First-principles data

At the G0W0@ωB97X-D3(BJ)//ωB97X-D3(BJ) level, gaseous Ir(hfac)(C2H4)2 (name: bis(ethylene)(hexafluoroacetylacetonato)iridium) (remark: not checked against measurements) shows a binding energy of occupied level 37 (counted from the highest, with levels of like energy grouped) of 25.8 eV, a binding energy of occupied level 38 (counted from the highest, with levels of like energy grouped) of 32.9 eV and a binding energy of occupied level 39 (counted from the highest, with levels of like energy grouped) of 38.4 eV.